DFT results

crystal; symmetry; system; functional; result
ZnSnSb0.75As1.25; I-42d, #122; chemically disordered alloy; HSE; calculated VBM–CBM gap 0.49 eV
Ba3Te2O9; P63/mmc, #194; H interstitial defect, at the allowed chemical potentials that minimize its formation energy; r2SCAN with HSE06 band edges; "formation energy at the VBM for charge state +1 -1.93 eV; formation energy at the VBM for charge state 0 1.59 eV; formation energy at the VBM for charge state -1 4.57 eV"